| compound | symmetry | case | functional | result | experiment |
|---|---|---|---|---|---|
| 2H-CuO2Y | P63/mmc, No. 194 | -3% biaxial strain parallel to (0001) | evGW0@r2SCAN | computed band gap 4.10 eV | unstrained CuO2Y (phase not stated): optical gap = 3.5 eV |
| orthorhombic BaCu2Se4Si | I222, No. 23 | +1.6% uniaxial strain parallel to [100] | SevenNet-0 (machine-learned potential) | volume 25.5 Å³/atom | - |